Calculated properties

BaSrPdAg in F-43m by HISS → lowest optical phonon at the zone centre (negative if imaginary) 41.37 cm⁻¹
rhombohedral CuAl4 in R-3m by PET-OMat-S (machine-learned potential) → elastic constant C44 29.14 GPa, Poisson's ratio (Hill average) 0.359, longitudinal speed of sound in a polycrystal 5.778 km/s, transverse speed of sound in a polycrystal 2.706 km/s, elastic Debye temperature 365.6 K
YPdAg4 in R3m by HSE06 → formation energy -0.33 eV/atom
monoclinic RbPbSbBr4Cl2 in C2 by vdW-DF3-opt1 → volume 36.5 Å³/atom
monoclinic La2Hf2O7 in C2/m by r2SCAN+D3(BJ)-ATM → formation energy -3.69 eV/atom
WPd2 in Immm by r²SCAN → density 14.81 g/cm³, mean distance to the nearest neighbour 2.723 Å, lattice constant a 2.753 Å, lattice constant b 3.938 Å, lattice constant c 8.206 Å, mean distance from the W site to its 12 nearest neighbours 2.756 Å
monoclinic Al3GaO6 in Pc, -2% uniaxial strain along [010] by r²SCAN → lattice constant a 4.855 Å, lattice constant b 4.878 Å, lattice constant c 8.636 Å, density 4.831 g/cm³, mean distance to the nearest neighbour 1.863 Å, shortest distance from O to its first shell of neighbours 1.830 Å
orthorhombic CrB, +1.2% shear strain between [100] and [010] by r²SCAN → density of states within about 0.2 eV of the Fermi level 0.605 states/eV per atom, mean Fermi velocity 3.620 10⁵ m/s, energy relative to the unstrained cell 0.889 meV/atom, shear stress 2.876 GPa
rhombohedral Mg2Pb3S3Se2 in R-3m, -1% biaxial strain in the (10-10) plane by HSE06 → strain normal to the (10-10) plane 0.946 %
ZnSnCl6 in R-3 by HSE06 → mean electron effective mass 0.53 m_e
rhombohedral Pb4HgSe2Te3 in R3m by PBEsol → mean electron effective mass 0.17 m_e
K2PdF3Cl in Amm2 by PBEsol → volume 19.7 Å³/atom
trigonal NaGaSbH in P3m1 by TASK → mean electron effective mass 0.26 m_e
Ag7In in Fm-3m by PBEsol → theoretical band gap 0.00 eV
Sn3Se4 in Pbam by PBEsol → elastic Debye temperature 194.0 K
trigonal NbTiPtSe6 in P3m1 by rVV10 → theoretical band gap 0.00 eV